DFT results

a single Ru adatom on bare NiSi(010), in the setting Pnma, whose b is the shortest axis by r²SCAN+rVV10 (remark: probably depends on the cell's size; the thin slab distorts; the surface is metastable, as it has a lower form) => distance to the nearest Si atom (at the easiest hop's saddle) 2.22 Å, height above the clean surface's outermost atom (at the easiest hop's saddle) 1.35 Å, Bader charge (at the easiest hop's saddle) -0.81 e, magnitude of its Hirshfeld spin moment (at the easiest hop's saddle) 1.22 μB
Mo(N(CH₃)₂)2 adsorbed on Mo₅Si₃(110) terminated by a plane of Si atoms by RPBE//rev-vdW-DF2 (remark: the same calculation in rev-vdW-DF2 missed its lab check) => formation energy (against Mo(s), CH4(g), NH3(g) and H2(g)) 4.98 eV
amorphous InGaZnO4 of low density (5.24 g/cm³), Zn atom (bonded to 4 O at 1.87 to 2.02 Å), defect-free, quenched sample 3 by LAK on r²SCAN geometries (remark: such values missed their lab check; a learned potential made the glass) => quadrupole coupling C_Q of ⁶⁷Zn 30.4 MHz
orthorhombic LaNi₅P₃ [No. 63], at the r2SCAN equilibrium geometry, lattice constants ordered a < c < b by LAK + Boltzmann transport with a constant mean free path (remark: the same calculation in r2SCAN missed its lab check) => ordinary weak-field Hall coefficient at 295 K (negative if electron-like) (field along a) 2.32 ×10⁻¹⁰ m³/C, ordinary weak-field Hall coefficient at 295 K (negative if electron-like) (field along b) 0.633 ×10⁻¹⁰ m³/C, ordinary weak-field Hall coefficient at 295 K (negative if electron-like) (field along c) 3.15 ×10⁻¹⁰ m³/C, ordinary weak-field Hall coefficient at 295 K (negative if electron-like) (averaged over directions) 2.04 ×10⁻¹⁰ m³/C
O_i in amorphous In₂O₃, site where the 0 charge state forms a peroxide anion, one O coordinated to three In at 2.23, 2.31 and 2.49 Å, the other to two In at 2.16 and 2.43 Å by HISS (remark: a learned potential made the glass; not checked against measurements, and a related check on crystals missed; a single hole may be bound too weakly; one site in one model) => effective correlation energy U -0.79 eV
C interstitial at the asymmetric Σ27 (1 -4 1)/(-11 -4 5) grain boundary in fcc Rh (35.4° misorientation), rank 1 among 129 sites, lowest MLIP energy first, solute density 1.09 nm⁻² by r2SCAN meta-GGA => shortest C-Rh distance 1.96 Å, Bader charge of the C solute -0.53 e, Voronoi volume of the C solute 9.8 Å³
polar orthorhombic (Pca21) HfO2, clamped to the polar phase's (011) plane at +1% biaxial strain, in its own lowest orientation by DFT-LDA (remark: not checked against measurements) => energy relative to the polar Pca21 film 0.0 meV per formula unit
bare W(110) versus amorphous SiO2 with 4.1 OH per nm², initial uptake of HfCl4 after the inhibitor dichlorodimethylsilane (100 Pa; a full layer wherever it stays), precursor at 10 Pa by transition-state theory on r²SCAN+rVV10 (no better than guessing on published processes) (remark: this method missed its lab check on sticking probabilities; first steps on ideal surfaces, not a film's selectivity; one patch of a glass that a learned potential made; the limits are for a further step that takes 1 s or no time; the slab has a lower form; this approach missed its lab check on selectivity; uptake on W(110) is rough) => lower limit of log10 of the uptake rate on W(110) over that on SiO2 (150 °C) -8.3, lower limit of log10 of the uptake rate on W(110) over that on SiO2 (250 °C) -10.1, lower limit of log10 of the uptake rate on W(110) over that on SiO2 (350 °C) -11.3, upper limit of log10 of the uptake rate on W(110) over that on SiO2 (150 °C) 0.0, upper limit of log10 of the uptake rate on W(110) over that on SiO2 (250 °C) 0.0, upper limit of log10 of the uptake rate on W(110) over that on SiO2 (350 °C) 0.0
GaEt3 adsorbed on bare TiN(100), molecular adsorption, coverage 0.86 nm⁻² by rev-vdW-DF2 (remark: the same calculation in r2SCAN+rVV10 missed its lab check) => adsorption energy (negative if bound) -1.38 eV
the reaction SiH2* → SiH* + H* on Ru(0001) by harmonic transition-state theory on r²SCAN+rVV10//rev-vdW-DF2 (remark: the same calculation in rev-vdW-DF2 missed its lab check on barriers) => log10 of the backward rate constant in s⁻¹ (300 °C, per site at unit coverages) 12.0
dissociation of gas-phase Ge(SiCl₃)Cl₃⁺ into Ge(SiCl₃)Cl₂⁺ and Cl by ωB97M-V//ωB97X-D3(BJ) (remark: not checked against measurements) => dissociation energy at 0 K 1.59 eV
CH₂N* ⟶ CH₂* + N* at the Si-terminated (011) facet of RhSi (MnP structure type, lattice constants b < a < c) by optB88-vdW//rev-vdW-DF2 (remark: not checked against measurements) => reaction energy (each species adsorbed separately) 0.91 eV